Computed values

According to r2SCAN molecular dynamics, the recoil ejection of HfCl from the surface of m-HfO2(-111) (bare, then O exchanged for 2 Cl, 3.1/nm²) (outward-normal kick to the whole HfCl group incl. shared ligands, 4 Hf-O, 1 Hf-Cl and 1 Cl-Hf bonds to the surface, Hf 2.33 Å below the highest atom, 1.31 nm² cell, 0 K, one trajectory, 25.31 eV recoil, departing fragment = kicked atoms plus ligands that stayed on them, minus any that broke away) has a fragment magnetic moment from atomic-sphere integration, t = 101.2 fs of 0.00 Bohr magnetons, a fragment magnetic moment from atomic-sphere integration, t = 127.43 fs of 0.00 Bohr magnetons, a fragment magnetic moment from atomic-sphere integration, t = 155.63 fs of 0.00 Bohr magnetons, a fragment magnetic moment from atomic-sphere integration, t = 195.96 fs of 0.00 Bohr magnetons, a fragment magnetic moment from atomic-sphere integration, t = 235.58 fs of 0.00 Bohr magnetons and a fragment magnetic moment from atomic-sphere integration, t = 284.21 fs of 0.00 Bohr magnetons.